Computed values

rev-vdW-DF2//r2SCAN+rVV10 run on methylated amorphous SiO2 (a model of SiOCH), with 2.8 Si-CH3 and 1.4 OH per nm², carrying the product of O-H* + Ru(dmbd)(CO)3 → O-Ru(CO)3(dmbd·H)*, reaction Ru(CO)3(dmbd·H)* + H2 → RuH(CO)3* + dmbd·H2, supercell area of 1.45 nm² (remark: not checked against measurements; a higher saddle may lie on the way; one patch of a glass that a learned potential made; the slab may have a lower form) finished: activation barrier (from the adsorbed state) = 1.06 eV, transition-state energy (relative to the separated reactants) = 0.98 eV
HSE06-D3(BJ)//r2SCAN+rVV10 with a ωB97M-V cluster correction run on H-terminated Si(100)-(2×1) with one H per dimer atom, reaction Si-H* + Ru(EtCp)(dmpd) → Si-Ru(EtCp)* + Hdmpd (ligand exchange on a hydrogen-ended surface; dmpd = 2,4-dimethylpentadienyl), surface supercell of 1.18 nm² (remark: not checked against measurements) finished: activation barrier (from the adsorbed state) = 1.62 eV, transition-state energy (relative to the separated reactants) = 0.93 eV, reverse barrier (from the adsorbed products) = 1.62 eV, overall barrier (largest rise from any state to a later one, desorption included) = 1.73 eV